otherwise unpassivated Si(001)-2×1 surface, band of the Si-Cl stretch of Cl bonded to Si (mixed with the motion of the slab's own bonds; one mode per cell) at the reacting site before the step Cl* + H* → HCl(g) (at neighbouring atoms of two dimers in one row (Si-Cl and Ge-H)), cell area 2.4 nm² / rev-vdW-DF2 (remark: not checked against measurements) / out-of-plane IR intensity per cell 24 km/mol